At the B3LYP level, Sc4Al3GaO12 (P-1, No. 2) shows a calculated E_gap of 6.83 eV.